β-silicon nitride (P6_3/m, #176), strontium on the silicon site (Sr_Si), charge -2, Sr relaxed off the site, like an interstitial beside a vacancy by r2SCAN meta-GGA → strontium–nitrogen separation for the 5th closest N in the combined coordination environment of Sr and its unrelaxed site 4.04 Å, longitudinal spring constant between strontium and its 5th nearest nitrogen atom among the neighbors of its relaxed and initial positions -0.4 eV/Å²